Simulation summary

HSE06 ΔSCF on r2SCAN geometries predicts that a metal with a share of the trapped electrons at interstitial H (charge -1; with two electrons trapped on metals) in amorphous InZnO_x (In/Zn = 1/5) (remark: not checked against measurements; a learned potential made the glass; most sites may ionize in a larger cell; some sites include a lasting rearrangement of the glass; most sites are probably less stable than at charge +1) has an In 3d XPS BE shift variability between sites where the probed atom is In (1 SD, n = 5) of 0.30 eV and a Zn 2p XPS BE shift variability between sites where the probed atom is Zn (1 SD, n = 10) of 0.32 eV. HSE06 gives Sb_Al in α-Al2O3 (defect charge of +2) a Sb self-force constant along the softest principal axis of 44.7 eV/Å², an on-site force constant of Sb along the intermediate principal axis of 50.0 eV/Å² and an on-site force constant of Sb along the stiffest direction of 50.0 eV/Å². harmonic transition-state theory on optB88-vdW//rev-vdW-DF2 gives Br* + Si2H6* → HBr* + SiH3SiH2* on Si-terminated tetragonal MoSi2(112) (remark: the same calculation in rev-vdW-DF2 missed its lab check on barriers; a lower path, on which other bonds change too, may exist) a log10 k_fwd (s⁻¹ per site, unit coverages) at 200 °C of -1.1, a log10 k_fwd (s⁻¹ per site, unit coverages) at 300 °C of 1.2, a log10 k_fwd (s⁻¹ per site, unit coverages) at 400 °C of 2.9 and a log10 of the reverse reaction rate per site in s⁻¹ at unit coverages and 300 °C of 6.9. HSE06 predicts that Ba1 Pt1 Sn3 (I4mm, #107) (structure optimized with r2SCAN) has a (ρ₀λ)_a, constant mean free path of 19.3 ×10⁻¹⁶ Ω m², a (ρ₀λ)_c, constant mean free path of 26.2 ×10⁻¹⁶ Ω m² and a constant-mean-free-path ρλ (harmonic mean over the three principal axes) of 21.2 ×10⁻¹⁶ Ω m². PBEsol ΔSCF on r2SCAN+rVV10 geometries gives an F atom (in F3S, which has no bond to the surface; bonded to S; one of 3 alike) of reacted SF6 (split into F3S (with no bond to the surface) and 3 × F (on Ru)) on Ru(0001), with a quarter layer of O in hcp hollows (2×2) (coverage 0.99 per nm²) (remark: its lab check passed, but had no case like this; other products may be lower; a charge-transfer final state, so the main line may lie higher) a F 1s core-level binding energy (CLBE, Fermi-level reference, aligned to one measured peak) of 686.90 eV. ωB97M-V without VV10//ωB97X-D3(BJ) gives gaseous InCl(NH2) (name: amidochloroindium) a permanent electric dipole moment of 3.21 D. r²SCAN gives an In atom (bonded to 5 O; to 4 O without the defect; 3.87 Å from the defect) at interstitial H (charge -1; as a hydroxyl; nearest metals Zn at 2.5 Å, In at 2.5 Å, In at 2.6 Å, Zn at 2.6 Å and In at 3.6 Å) in InGaZnO4 (amorphous, low density, 5.24 g/cm³) (remark: not checked against measurements; a learned potential made the glass; metals trap two of the electrons, and in HSE06 such forms are almost never as stable as charge +1; includes a lasting rearrangement of the glass; without the cell's charged background, about 0.2 eV higher per unit of positive charge; with the core hole its sign may differ) an initial-state In 1s core-level shift (CLS) from the mean In binding energy in the defect-free film of 0.18 eV and an initial-state indium 1s core-electron binding energy minus that of the same atom without the defect of 0.20 eV. r²SCAN gives an O atom (bonded to 2 In and 1 Ga; 3.00 Å from the defect) at interstitial H (charge +1; as a hydroxyl; nearest metals Ga at 2.4 Å, Zn at 2.8 Å, In at 2.8 Å, In at 3.4 Å and In at 3.5 Å) in amorphous In-Ga-Zn oxide (In:Ga:Zn = 2:3:1) (remark: not checked against measurements; a learned potential made the glass; without the cell's charged background, about 0.2 eV higher per unit of positive charge; with the core hole its sign may differ) an initial-state O 1s core-level shift (CLS) from the mean O binding energy in the defect-free film of -0.06 eV and an initial-state oxygen 1s core-electron binding energy minus that of the same atom without the defect of 0.07 eV. rev-vdW-DF2 predicts that AsMe3 adsorbed on bare Cu(111) (molecular adsorbate, areal density 1.14 nm⁻²) has a shortest bond length between an As atom of the adsorbate and an Cu atom of the surface of 2.38 Å. r2SCAN+rVV10//rev-vdW-DF2 predicts that the reaction AlH2(EtCp)* → AlH2* + (EtCp)* on Al/Ir-terminated IrAl(110) (remark: the same calculation in rev-vdW-DF2 missed its lab check; a bond is so stretched that an adsorbate may be little more than its pieces; a pose with a barely broken bond is lower; the path may rise further; only an estimate, as no saddle converged) has an activation barrier relative to the adsorbed reactant of 0.03 eV. r2SCAN+rVV10 predicts that wurtzite GaN with Ge on 12.5% of the cation sites and compensating vacancies on 4.17% of the cation sites (stress-free, one quasi-random Ga40Ge6N48 cell, single domain) has a clamped-ion e33 of -0.81 C m⁻², a piezoelectric tensor component e33, internal-displacement contribution of 1.62 C m⁻² and a clamped-ion elastic stiffness C33 of 462 GPa. rev-vdW-DF2//r2SCAN+rVV10 gives SOCl2 on the (101) face of low-cristobalite SiO2 bearing 4.9 single silanol groups per nm² (molecular adsorbate, areal density 0.61 nm⁻²) (remark: the same calculation in r2SCAN+rVV10 missed its lab check) an adsorption energy E_ads (negative = exothermic) of -0.44 eV. r2SCAN+rVV10 predicts that a (001) superlattice of rutile TiO2 and SiO2 (1 and 3 cation planes in turn, stress-free, space group Cmmm) (remark: not checked against measurements) has an average distance from Ti to its bonded neighbors of 1.916 Å, a smallest nearest-neighbor distance around Ti of 1.904 Å, an effective coordination number of Ti of 6, a Δr_max(Ti) from the ideal site of 0.00 Å, an average distance from Si to its bonded neighbors of 1.790 Å and a smallest nearest-neighbor distance around Si of 1.757 Å. binary-encounter-Bethe (BEB) theory on Hartree-Fock orbitals with an ωB97M-V threshold predicts that gaseous CrCl4 (name: chromium tetrachloride) (remark: not checked against measurements; its ionization threshold is unsure; Hartree-Fock's electronic state may differ from DFT's) has a maximum total electron ionization cross section σ_max of 15.2 Å² and a peak position of the electron-impact ionization cross section of 72 eV. RPBE on r2SCAN+rVV10 geometries gives ferroelectric t-BaTiO3(001) (P4mm) between (001)-oriented iridium plates with no voltage across them (16 cation planes thick, ending in TiO2 below and BaO above, fcc Ir strained to fit the film, abrupt single-domain model, polarized toward the top interface) (remark: not checked against measurements) an E⊥ in the film (normal to the film plane, negative if opposing P) of 1.5 MV/cm. HSE06 on r2SCAN geometries gives an O atom (bonded to 3 In and 1 Ga; 3.38 Å from the defect) at interstitial H (charge -1; as a hydroxyl; nearest metals In at 2.6 Å, Ga at 2.7 Å, In at 2.7 Å, In at 3.1 Å and Zn at 3.2 Å) in amorphous In-Ga-Zn oxide (In:Ga:Zn = 10:1:1) (remark: such values missed their lab check; a learned potential made the glass; metals trap two of the electrons, and in HSE06 such forms are almost never as stable as charge +1; includes a lasting rearrangement of the glass; the sign means little, as η is near 1) a ¹⁷O quadrupole coupling constant (C_Q) of -2.27 MHz. LAK on r2SCAN geometries gives Ge (Fd-3m) with P on 0.463% of the Ge sites (2.0×10²⁰ cm⁻³) (periodic array of neutral dopants, at the undoped r2SCAN lattice, no spin-orbit coupling, conduction band edge taken at L) (remark: the same calculation in HSE06 missed its lab check; the sampled k-points may miss some valleys) a height of the Fermi level above the valence band top of 0.918 eV, an energy upshift ΔE of the fundamental absorption edge of 0.140 eV, a conduction-electron optical mass m_opt of 0.156 m0 and a plasma energy Ep without background dielectric screening of 1.34 eV. r2SCAN+rVV10 predicts that a free-standing Hf0.5Zr0.5O2 slab (parent phase: tetragonal P42/nmc, orientation: (110), cation layers: 8) (top and bottom each with 2 replacement(s) of one O by 2 F per 26 Å² cell, alternating atomic layers of Hf and Zr, (hkl) in the 3.6 × 3.6 × 5.2 Å setting) (remark: not checked against measurements; it may have no barrier to the lower form; only metastable) has a mean cation–F bond length for 2-coordinate F on the lower-vacuum-level side of 2.11 Å, a ⟨q_Bader⟩ of F bound to 2 cations at the lower-E_vac surface of -0.74 e, a mean cation–O bond length for 3-coordinate O on the lower-vacuum-level side of 2.10 Å and a ⟨q_Bader⟩ of O bound to 3 cations at the lower-E_vac surface of -1.32 e. PBEsol gives a 2-atom ruthenium cluster on the bare (0001) face of β-Si3N4 (lowest-lying isomer found, unreacted with the support) (remark: the same calculation in r2SCAN+rVV10 missed its lab check; the surface is metastable, as it has a lower form) an Eb = [n E_adatom/slab − E_cluster/slab − (n − 1) E_slab]/n of 0.26 eV, a reaction energy for cluster(N) → cluster(N−1) + isolated adatom, all adsorbed of 0.52 eV, an energy per atom relative to the bulk metal of 1.38 eV and an E_bind per atom, free-atom reference (positive = stable) of 6.39 eV. scalar-relativistic r2SCAN predicts that the Zr + Tc system (two neutral atoms in free space) (lowest electronic state found, classical scattering, repulsive part of the potential, vs. center-of-mass energy) (remark: not checked against measurements) has a momentum-transfer cross section at 100 eV of 4.38 Å², a momentum-transfer cross section at 300 eV of 2.97 Å², a momentum-transfer cross section at 1000 eV of 1.72 Å² and a momentum-transfer cross section at 3000 eV of 0.903 Å². r²SCAN predicts that B substituting for Si at the coincidence interface of C54 TiSi2(001) with Ti-terminated TiN(111) (substituting for Si 4.2 Å from the interface plane, one solute atom per 1.38 nm², matched at 7:19 surface cells, rotated by 4.2°, TiN strained by -3.1% and -3.6%, with a the shortest axis and c the longest) (remark: not checked against measurements; an idealized interface, with no sites tried inside the TiN; the host has moments that may be an artifact; the interface was relaxed in a higher electronic state; the solute relaxes over 1 Å off that site) has a ΔE_seg from a substitutional site in bulk TiSi2 (negative = attractive) of -1.23 eV. HISS + one-dimensional multiphonon theory with HSE06 coupling gives Zn_La in hexagonal La2O3 (μ_tot(q = 0) = 1 μB, μ_tot(q = -1) = 0 μB) (remark: the same atoms are lower as another defect; the host also self-traps holes; from an extrapolated curve; near or past the s-wave limit, so it only shows fast capture; such values missed their lab check badly, and real capture can be far faster) a hole-capture cross section of the -1 charge state at 300 K, direct multiphonon process of 5.2e-14 cm². r2SCAN + SOC + Boltzmann transport with a constant relaxation time predicts that Al4 Ba7 Ge9 (Fmm2, #42) (DFT-r2SCAN optimised structure, c0 < a0 < b0) (remark: the same calculation in r2SCAN missed its lab check on Hall coefficients for a constant mean free path; so anisotropic that a polycrystal's value can lie far from the mean) has an ordinary low-field Hall coefficient RH for B ∥ a at 295 K (negative for electrons) of 14.7 ×10⁻¹⁰ m³/C, an ordinary Hall effect (OHE) coefficient in a weak b-axis magnetic field at 295 K (negative for electrons) of 3.30 ×10⁻¹⁰ m³/C, an ordinary weak-field Hall coefficient at 295 K with the field along the c axis (negative for electron-like carriers) of -35.5 ×10⁻¹⁰ m³/C and a direction-averaged ordinary low-field Hall coefficient RH at 295 K (negative for electrons) of -5.83 ×10⁻¹⁰ m³/C. PBEsol (partly with r2SCAN force constants) + T-matrix and Boltzmann transport predicts that Mg_Ga in alpha-Ga2O3 (defects of charge -1 at 1×10²⁰ cm⁻³, no scattering by free electrons or holes, mean over crystal directions) (remark: the same calculation in r2SCAN missed its lab check on dopants that give free carriers; the defect's scattering is probably a little low) has a lattice thermal conductivity at 300 K with a boundary scattering length of 20 nm of 5.51 W/(m·K), a lattice thermal conductivity at 300 K with a boundary scattering length of 100 nm of 8.49 W/(m·K) and a lattice thermal conductivity at 300 K with a boundary scattering length of 1000 nm of 12.5 W/(m·K). r²SCAN predicts that H_i in Ni2 Si1 (Pnma, #62) (additional low-energy H_i geometry, neighbours Ni ×3 and Si ×2, nearest pristine-lattice Ni site at 1.58 Å) has a lowest of the three local vibrational mode energies of H (host atoms fixed) of 99 meV, a second-lowest of the three local vibrational mode energies of H (host atoms fixed) of 120 meV and a highest vibrational mode energy ħω of H (host atoms fixed) of 135 meV. HSE06-D3(BJ)//r2SCAN+rVV10 predicts that the reaction Hf(NEtMe)4 → HfC12H32N4(H)* (in which the surface's O-H bond parts, with what it took from the surface in brackets; Hf(NEtMe)4 = tetrakis(ethylmethylamido)hafnium) at a full inhibitor layer of trimethoxy(propyl)silane (bound by Si(nPr)(OMe)3 + H* → SiC5H13O2* + CH4O; 2.5 per nm²) on OH-terminated amorphous HfO2 (6.7 OH nm⁻²) (1.19 nm² surface unit cell) (remark: not checked against measurements; an unconfirmed saddle; one patch of a glass that a learned potential made) has an apparent barrier (transition state vs. separated reactants) of 1.55 eV, a surface reaction barrier starting from the adsorbed state of 2.34 eV and a ΔE‡ shift of the TS level by the inhibitor (inhibited − uninhibited, best site on each) of 3.30 eV. r²SCAN predicts that N_Si in Si (defect charge of +1) has a d_N–Si (4 nearest Si) of 2.03 Å and a spring constant along the N–Si axis for each of the 4 nearest Si atoms of 1.6 eV/Å². LAK on r2SCAN geometries predicts that an O atom (bonded to 3 In and 1 Zn; 2.94 Å from the defect) at an O vacancy holding one H (charge +1; as H on metal; the missing O was bonded to 2 In, 1 Ga and 1 Zn; nearest metals Zn at 2.0 Å, In at 2.1 Å, Ga at 2.3 Å, In at 2.5 Å and Zn at 3.2 Å) in amorphous In-Ga-Zn oxide (In:Ga:Zn = 3:1:2) (remark: such values missed their lab check; a learned potential made the glass; the sign means little, as η is near 1) has a ¹⁷O quadrupole coupling constant (C_Q) of 2.00 MHz. HSE06-D3(BJ) on r2SCAN+rVV10 geometries gives one CH4 molecule on free-standing pristine graphene (remark: r2SCAN+rVV10 missed its lab check on the few such cases measured) a physisorption energy (negative if bound) of -0.144 eV. scalar-relativistic CCSD(T) gives the C + Ta system (two neutral atoms in free space) (b = 0 trajectory on the lowest electronic state found, as a function of relative translational energy) (remark: not checked against measurements) a distance of closest approach r0 at E = 300 eV of 0.637 Å, a distance of closest approach r0 at E = 1000 eV of 0.4369 Å and a distance of closest approach r0 at E = 3000 eV of 0.2902 Å. B3LYP-D4/C-PCM with no outer waters gives [Ga(C4H4O4)(H2O)5]+ in aqueous media (octahedral, singlet, ligand bound by 1 carboxyl O; ligand, in any protonation state: succinate) a Ga–O_carboxyl bond distance of 1.936 Å, a shortest Ga–OH2 bond length of 1.991 Å and a longest Ga–water bond distance of 2.027 Å. HSE06 predicts that a near-interface Si dangling bond with three N back-bonds at Si3N4 on both polar faces of GaN (5.1 Å into the amorphous Si3N4 from interface 2, the N face, (000-1), of GaN against Si3N4, total charge 0, reaction: Si-H + HF → Si-F + H2) (remark: one path at one site in one model; not checked against measurements) has an energy of the reaction's starting structure, taking the isolated uncharged passivated site plus HF in vacuum as zero of 0.23 eV, a transition-state energy ETS referenced to the isolated neutral passivated dangling bond and HF(g) of 1.98 eV, a final-state energy relative to the isolated neutral passivated site and gas-phase HF of 1.23 eV and a ΔE(∞), reactants and products each at infinite separation of -1.07 eV.